First-principles data

Substitutional Ca on the Sr site (CaSr) in SrZn₂Al₆ in P4/mmm (1 of 4 replaced) was studied in optB88-vdW (remark: doubtful: it includes the strain energy of another functional's geometry), where its substitution energy equals -0.03 eV.

Within HSE06, substitutional Rh on the Cu site (RhCu) in T′-phase La₂CuO₄ (1 of 5 replaced) (remark: doubtful: it includes the strain energy of another functional's geometry) is found to have a substitution energy of -1.43 eV.

Within r2SCAN+D3(BJ)-ATM, substitutional O on the N site (ON) (site 1 of 9) in BiN₉ in P1̄ (1 of 36 replaced) is found to have a substitution energy of -0.19 eV.

Within HSE06, substitutional Na on the Ru site (NaRu) in Ru₂B₃ in P6₃/mmc (1 of 16 replaced) is found to have a substitution energy of 5.69 eV.

Within mBEEF, substitutional Pb on the In site (PbIn) in Y₆PtIn₂ in P6̄2m (1 of 6 replaced) is found to have a substitution energy of -0.40 eV.

Substitutional Li on the Mg site (LiMg) (13-fold site) in Mg₃Sc₄Cu in P4/mmm (1 of 12 replaced) was studied in SevenNet-l3i5 (machine-learned potential) (remark: doubtful: it relaxed to a cell whose proportions differ from the given one's by over 8%), where its substitution energy equals 0.50 eV.

Substitutional Y on the La site (YLa) in CaLaCo₄Ge₄ in P4/mmm (1 of 4 replaced) was studied in PBEsol, where its substitution energy equals -0.19 eV.

Substitutional Mn on the Ni site (MnNi) in FeNiSe₄ in C2/m (1 of 6 replaced) was studied in r2SCAN (remark: doubtful: it includes the strain energy of another functional's geometry), where its substitution energy equals -0.93 eV.

Substitutional Ga on the Cd site (GaCd) in CsMg₂Cd₂As₃ in Pmmm (1 of 8 replaced) was studied in optB88-vdW (remark: doubtful: it includes the strain energy of another functional's geometry), where its substitution energy equals 0.34 eV.

Na substituting for Ba (6-fold site) in Ba3V2O8 in R-3m (1 in 6) was studied in r2SCAN+rVV10, where its substitution energy equals 6.44 eV.

Substitutional As on the Se site (AsSe) (site 1 of 7) in Cd₅Zn₂Se₇ in Cm (1 of 21 replaced) was studied in HSE06, where its substitution energy equals 2.42 eV.

Within r2SCAN+rVV10, substitutional Te on the P site (TeP) in In₃NP₂ in I4̄m2 (1 of 10 replaced) is found to have a substitution energy of 0.57 eV.

Within r2SCAN, Pb substituting for Ag (site 2 of 3) in Ag5Cu3 in P4/mmm (1 in 20) is found to have a substitution energy of 0.44 eV.

Within r2SCAN, Ni substituting for Co in SrCo2Al9 in P6/mmm (1 in 4) is found to have a substitution energy of 0.00 eV.

Substitutional Si on the Ga site (SiGa) in Sc₄Pt₃Ga in R3̄m (1 of 4 replaced) was studied in PBEsol, where its substitution energy equals 0.05 eV.

Within mBEEF, substitutional Te on the P site (TeP) in NiAs-type AlP in P6₃/mmc (1 of 18 replaced) (remark: doubtful: it includes the strain energy of another functional's geometry) is found to have a substitution energy of 0.55 eV.

Substitutional S on the P site (SP) (site 2 of 2) in Al₇P₄As₃ in R3 (1 of 12 replaced) was studied in HSE06 (remark: doubtful: it includes the strain energy of another functional's geometry), where its substitution energy equals 0.59 eV.

Within PBEsol, substitutional Cu on the Au site (CuAu) (site 4 of 4) in Ca₃Au₈Si₃ in P1̄ (1 of 16 replaced) is found to have a substitution energy of 0.29 eV.

Substitutional As on the P site (AsP) in KNa₂Au₃P₂ in R3̄m (1 of 16 replaced) was studied in optB86b-vdW (remark: doubtful: it includes the strain energy of another functional's geometry), where its substitution energy equals 0.06 eV.

Substitutional Tl on the In site (TlIn) in wolframite InNbO₄ (1 of 4 replaced) was studied in r2SCAN, where its substitution energy equals 2.89 eV.

P substituting for N (site 2 of 3) in Ga2AlN3 in Cc (1 in 24) was studied in LDA (remark: doubtful: it includes the strain energy of another functional's geometry), where its substitution energy equals 3.28 eV.

Within PBEsol, Zr substituting for Ba in scheelite-type BaWO4 in I41/a (1 in 4) (remark: doubtful) is found to have a substitution energy of 3.47 eV.

Substitutional Ga on the Al site (GaAl) in Pt₂PdAl in Fmmm (1 of 8 replaced) was studied in PBEsol, where its substitution energy equals 0.85 eV.

Within SevenNet-l3i5 (machine-learned potential), substitutional Pb on the Bi site (PbBi) in HfZrBi in Pnma (1 of 8 replaced) is found to have a substitution energy of 0.26 eV.

Substitutional Sb on the Sn site (SbSn) in a sheet of ordered Sn₀.₅Ge₀.₅Se₂ (1 of 4 replaced) was studied in r2SCAN (remark: doubtful), where its substitution energy equals 0.60 eV.

Substitutional Ge on the As site (GeAs) in BaCu₆As₂ in P4/mmm (1 of 8 replaced) was studied in rev-vdW-DF2 (remark: doubtful: it includes the strain energy of another functional's geometry), where its substitution energy equals 0.64 eV.

Substitutional Hg on the Ga site (HgGa) (next to 3 N and 1 P) in ordered Ga₀.₇₅Al₁.₂₅NP in Pm (1 of 6 replaced) was studied in PBEsol, where its substitution energy equals 1.55 eV.

Within rVV10, I substituting for Te in VSiTe in P4/nmm (1 in 8) is found to have a substitution energy of -0.06 eV.

Substitutional Sb on the Si site (SbSi) (site 2 of 3) in ordered Ge₀.₁₂₅Si₀.₈₇₅ in I4̄2m (1 of 28 replaced) was studied in r2SCAN, where its substitution energy equals 1.09 eV.

Within PBEsol, substitutional Zn on the Ge site (ZnGe) (next to 1 Ge, 2 Ir and 1 Rh) in Ca₂IrRhGe₄ in Amm2 (1 of 16 replaced) is found to have a substitution energy of 0.30 eV.

Within SOGGA, substitutional Ge on the Si site (GeSi) (site 1 of 3) in NbTi₅Si₆ in Immm (1 of 12 replaced) (remark: doubtful: it includes the strain energy of another functional's geometry) is found to have a substitution energy of 0.31 eV.

Substitutional S on the O site (SO) (site 2 of 6) in Ca₄LaB₃O₁₀ in Cm (1 of 20 replaced) was studied in HSE06, where its substitution energy equals 3.81 eV.